First-principles data

## C$_2$H$_2$ adspecies on the Al termination of Ni$_2$Al$_3$(10$\bar{1}$1)
optB88-vdW//rev-vdW-DF2 results
remark: the same calculation in rev-vdW-DF2 missed its lab check on binding energies
harmonic ΔG$_{ads}$ at 200 °C, 10 Pa: -1.70 eV
harmonic ΔG$_{ads}$ at 300 °C, 10 Pa: -1.44 eV
harmonic ΔG$_{ads}$ at 400 °C, 10 Pa: -1.18 eV

## Cl(ads) as an atomic adsorbate on Al-terminated NiAl(100)
rev-vdW-DF2 results
remark: this method missed its lab check on binding energies
harmonic ΔG$_{ads}$ at 200 °C, 10 Pa: -3.33 eV
harmonic ΔG$_{ads}$ at 300 °C, 10 Pa: -3.13 eV
harmonic ΔG$_{ads}$ at 400 °C, 10 Pa: -2.92 eV